SevenNet-0 (machine-learned potential) predicts that Cs2PtF2Br2 [Pmm2] has a formation energy per atom of -1.65 eV/atom.
PBEsol gives Mg2InHf3Ir6 [Immm] a formation energy per atom of -0.71 eV/atom.
SevenNet-l3i5 (machine-learned potential) gives BaRh2Sb2 [I4/mmm] (remark: doubtful: it relaxed to a cell whose proportions differ from the given one's by over 8%) a formation energy per atom of -0.73 eV/atom.
LDA predicts that Ga2B3As3Sb2 [Imm2] (remark: doubtful: it includes the strain energy of another functional's geometry) has a formation energy per atom of 0.15 eV/atom.
r2SCAN gives W2Mo2Si7Ge [I4mm] a formation energy per atom of -0.33 eV/atom.
HSE06 gives MgZn3SeTe2S [Pm] a formation energy per atom of -0.81 eV/atom.
N12 predicts that Sc6GaN7 [I4/mmm] has a formation energy per atom of -1.48 eV/atom.
PBEsol predicts that CaRhP [P6_3/mmc] has a formation energy per atom of -0.97 eV/atom.
LDA predicts that AlIn3SnO8 [Cm] (remark: doubtful: it includes the strain energy of another functional's geometry) has a formation energy per atom of -2.17 eV/atom.
PBEsol gives CdHg4S4Se [R3m] a formation energy per atom of -0.27 eV/atom.
MACE-MPA-0 (machine-learned potential) predicts that HfZrTa2N4 [Pmm2] has a formation energy per atom of -1.42 eV/atom.
HSE06 gives SrSnTe2 [R-3m] a formation energy per atom of -1.06 eV/atom.
MACE-MPA-0 (machine-learned potential) predicts that SrPb4Se4S [Immm] has a formation energy per atom of -0.87 eV/atom.
r²SCAN+SOC gives Mg6Cu2AuBi3 [Immm] (remark: doubtful: it includes the strain energy of another functional's geometry) a formation energy per atom of -0.07 eV/atom.
r2SCAN gives PtAg5 [P-62m] a formation energy per atom of -0.01 eV/atom.
RPA@r²SCAN predicts that Nb2GaC [R-3m] has a formation energy per atom of -0.53 eV/atom.